First-principles data

Within GFN1-xTB (tight binding), ordered AlP0.25As0.75 (Pmm2, no. 25) (uniaxially strained by -3% along [001]) is found to have a strain energy Es of 3.024 meV atom⁻¹ and a uniaxial tensile stress (negative in compression) of -1.416 GPa.
N2 Si1 Zn1 (R3m, no. 160) (biaxially strained by -1.5% in the (10-10) plane, cell otherwise fixed) was studied in BLYP+D3(BJ), where its strain energy Es equals 6.773 meV atom⁻¹ and its mean in-plane stress σ∥ (positive = tensile) equals -7.014 GPa.